Simulation summary

## Pt2Pd3Ge2Si3 in P3m1, at 5 GPa
PBEsol results
DOS near E$_F$ (about ±0.2 eV): 0.393 states/eV per atom

## orthorhombic nickel germanide, at p = 3 GPa
PBE results
DOS near E$_F$ (about ±0.2 eV): 0.285 states/eV per atom

## D022 tantalum trialuminide, +1% [110] uniaxial strain
PBEsol results
DOS near E$_F$ (about ±0.2 eV): 0.159 states/eV per atom
average Fermi velocity: 3.456 10⁵ m/s
strain energy per atom: 1.456 meV per atom
uniaxial tensile stress (negative in compression): 2.943 GPa

## ordered In$_{0.5}$Ga$_{0.5}$N in P$\bar{6}$m2
PBEsol results
DOS near E$_F$ (about ±0.2 eV): 0.024 states/eV per atom